DFT results

According to GGA-PBE, Ga substituting for Si in LaRu3Si2 (P6/mmm) (16.7% Ga) has a density of states within about 0.4 eV of the Fermi level of 0.843 states/eV per atom.
At the GGA-PBE level, V_O× in Hf2CO (No. 166) (simulation box of 28 atoms) shows a density of states within about 0.4 eV of the Fermi level of 0.287 states/eV per atom.
According to r²SCAN, the (10-10) surface of hcp Pd (No. 194) (slab thickness = 9.4 Å) has a density of states within about 0.4 eV of the Fermi level of 1.444 states/eV per atom.
At the GGA-PBEsol level, P_S in a sheet of TaS2 (substituted fraction x = 1/24) (remark: doubtful) shows a density of states within about 0.4 eV of the Fermi level of 0.599 states/eV per atom.
According to r2SCAN+SOC, Ga substituting for Sn (next to 1 Ge and 3 Sn) in GeSn3 (P2/m) (4.17% Ga) has a density of states within about 0.4 eV of the Fermi level of 0.121 states/eV per atom.
According to PBE+D3, In_Ge in GeCu2O4 (No. 70) (substituted fraction x = 1/4) has a density of states within about 0.4 eV of the Fermi level of 0.490 states/eV per atom.
At the GGA-PBE level, HfNbO4 (No. 115) (remark: doubtful) shows a density of states within about 0.4 eV of the Fermi level of 0.516 states/eV per atom.
At the AM05 level, CoRuSi4 (No. 123) shows a density of states within about 0.4 eV of the Fermi level of 0.406 states/eV per atom.
At the LDA level, a neutral O interstitial in δ′-Ti2N (I41/amd) (30-atom cell) shows a density of states within about 0.4 eV of the Fermi level of 0.481 states/eV per atom.
At the GGA-PBEsol level, Nb6CN2 (No. 149) shows a density of states within about 0.4 eV of the Fermi level of 0.362 states/eV per atom and an energy of mixing from Nb2N and Nb2C in the P-31m structure of -22.39 meV/atom.
According to GGA-PBE, a vanadium-for-tantalum substitution (site 1 of 3) in TaSiC2 (No. 156) (x_V = 11.1%) has a density of states within about 0.4 eV of the Fermi level of 0.302 states/eV per atom.
According to r²SCAN, v_Si× (site 2 of 3) in VSi3C4 (No. 156) (simulation box of 32 atoms) has a density of states within about 0.4 eV of the Fermi level of 0.239 states/eV per atom, a spin polarisation near the Fermi level of 26.40 %, a net spin moment of the cell of 2.132 μB and a largest spin moment on one atom of 0.663 μB.
According to r²SCAN, ordered W0.4Mo0.6 (No. 12) has a density of states within about 0.4 eV of the Fermi level of 0.528 states/eV per atom.
At the GGA-PBEsol level, HfTaNbN3 (P21/m) shows a density of states within about 0.4 eV of the Fermi level of 0.307 states/eV per atom.
At the optB88-vdW level, ThCr2Si2-type BaZn2P2 shows a density of states within about 0.4 eV of the Fermi level of 0.083 states/eV per atom.
According to LDA, I_Nb× (6-fold site) in Nb3C2I (No. 164) (simulation box of 24 atoms) has a density of states within about 0.4 eV of the Fermi level of 0.512 states/eV per atom.
At the GGA-PBE level, V_O× (site 4 of 6) in Hf3NbO8 (No. 25) (simulation box of 24 atoms) (remark: doubtful) shows a density of states within about 0.4 eV of the Fermi level of 0.216 states/eV per atom.
According to LDA, Pd_Pt in Pt (substituted fraction x = 1/27) has a density of states within about 0.4 eV of the Fermi level of 1.548 states/eV per atom.
According to GGA-PBEsol, Sc substituting for Ti in TiCoPtAl (Pmmm) (25% Sc) has a density of states within about 0.4 eV of the Fermi level of 0.706 states/eV per atom, a spin polarisation near the Fermi level of 13.76 %, a net spin moment of the cell of 3.143 μB and a largest spin moment on one atom of 0.790 μB.
At the GGA-PBE level, W_Nb (site 1 of 3) in ordered Ta0.5Nb0.5P (No. 8) (substituted fraction x = 1/9) shows a density of states within about 0.4 eV of the Fermi level of 0.229 states/eV per atom.
According to optB86b-vdW, Au_Ni in PtNiCuAl3 (No. 160) (substituted fraction x = 1/4) has a density of states within about 0.4 eV of the Fermi level of 0.464 states/eV per atom.
According to GGA-PBEsol, rocksalt TaC (remark: doubtful) has a density of states within about 0.4 eV of the Fermi level of 0.301 states/eV per atom.
At the r²SCAN level, Mn_Ru in RuCuAl4 (No. 129) (substituted fraction x = 1/4) shows a density of states within about 0.4 eV of the Fermi level of 0.434 states/eV per atom, a spin polarisation near the Fermi level of -9.92 % and a largest spin moment on one atom of 3.347 μB.
According to GGA-PBEsol, Ge_Si× (site 3 of 3) in GeSi3C3Sn (No. 156) (simulation box of 32 atoms) has a density of states within about 0.4 eV of the Fermi level of 0.132 states/eV per atom.